Si(001)-(2×1) with all other surface sites capped by H, reaction NH3(g) → NH2* + H* (dissociative adsorption) at neighbouring atoms of two dimers in one row (bare Si and bare Si), 2.36 nm² simulation cell
functional: r2SCAN+rVV10
zero-point energy correction to the activation energy from the adsorbed state: -0.18 eV
zero-point vibrational energy (ZPVE) correction to the TS energy, relative to the separated reactants: -0.05 eV
zero-point vibrational energy (ZPVE) correction to the adsorption energy of the reactant before it reacts: 0.13 eV
zero-point vibrational energy (ZPVE) correction to the reaction energy of the product relative to the separated reactants: -0.02 eV

α-cristobalite SiO2(101) with a single-silanol surface concentration of 4.9 × 10¹⁴ cm⁻², reaction O-GaMe2* + NH2 → O-GaMe(CH2)* + NH3 (hydrogen abstraction by a radical; following O-H* + GaMe3 → O-GaMe2* + CH4; the grafted Ga is bonded to one O and one OH of the surface), computational cell spanning 1.63 nm^2
functional: r2SCAN+rVV10
zero-point energy correction to the activation barrier from the adsorbed state: -0.10 eV
ZPE contribution to the barrier height measured from the separated reactants: -0.01 eV
reaction zero-point energy change ΔZPE (infinitely separated reactants to infinitely separated products): 0.06 eV

Ge-terminated Si(001)-(2×1), clean apart from the reaction site, with Ge as the top atomic layer, reaction SnH2* → Sn* + H2(g) (elimination from an adsorbed fragment; the group's H leaves with one of its own H atoms) bridging the two atoms of one dimer (Ge and Ge), 2.36 nm² simulation cell
functional: r2SCAN+rVV10
remark: the surface rearranged as it relaxed
ZPE correction to the activation barrier, measured from the start of the path: -0.04 eV
change in zero-point energy on reaction to the separated products: -0.08 eV